Ta2Cu2O7 (C2)
functional: DFT-PBE
largest spin moment on one atom: 0.576 μB

FeNa4O3 (Cc), alternating spin-up and spin-down (001) planes
functional: WC
largest spin moment on one atom: 3.056 μB

MnCdSe2 (C2/m), under biaxial strain of +1% in the (010) plane
functional: DFT-PBE
largest spin moment on one atom: 4.587 μB

Mn3NiP4O16 (Pm)
functional: DFT-r2SCAN
largest spin moment on one atom: 3.740 μB

Eu4GeSiS8 (Pmc21)
functional: PBE+U
largest spin moment on one atom: 6.740 μB

RuV3Zr2 (P63/mmc)
functional: DFT-PBE
largest spin moment on one atom: 0.000 μB

As2FeAlO6 (C2/m)
functional: DFT-PBEsol
remark: doubtful
largest spin moment on one atom: 2.149 μB

Fe5GeSi2 (Pbam)
functional: DFT-PBE
largest spin moment on one atom: 1.820 μB